DFT results

hybrid DFT (HSE06) gives CsCl-type InY a density of states within about 0.4 eV of the Fermi energy of 0.441 states/eV per atom.
DFT (LDA) predicts that rhombohedral bismuth (space group R-3m, #166) (remark: doubtful) has a density of states within about 0.4 eV of the Fermi energy of 0.201 states/eV per atom.
AM05 predicts that an Ag substitutional on Rh (12-fold site) in AlRh3 (space group P4/mbm, #127) (1 out of 24) has a density of states within about 0.4 eV of the Fermi energy of 0.865 states/eV per atom.
AM05 gives Ir4NbSn7 (space group Fd-3m, #227) (large pair separation) (remark: doubtful) a density of states within about 0.4 eV of the Fermi energy of 0.445 states/eV per atom.
DFT-PBEsol gives body-centered cubic tungsten (remark: doubtful) a density of states within about 0.4 eV of the Fermi energy of 0.580 states/eV per atom.
r2SCAN+D3(BJ) gives a neutral In-on-Ag antisite (site 3 of 8) in Ag8AuIn3 (space group P3m1, #156) (48-atom supercell) (remark: doubtful) a density of states within about 0.4 eV of the Fermi energy of 0.236 states/eV per atom.
optB88-vdW gives a Co substitutional on Mn (6-fold site) in Mn5NiS8 (space group I-4m2, #119) (1 out of 10) a density of states within about 0.4 eV of the Fermi energy of 0.521 states/eV per atom, a spin polarization ratio near the Fermi energy of -37.56 %, a net spin magnetic moment per cell of 8.027 μB and a largest local spin magnetic moment μ_spin of 3.304 μB.
vdW-DF-cx gives a Ga substitutional on Al in Al2BaGe2La (space group P-3m1, #164) (1 out of 8) a density of states within about 0.4 eV of the Fermi energy of 0.433 states/eV per atom.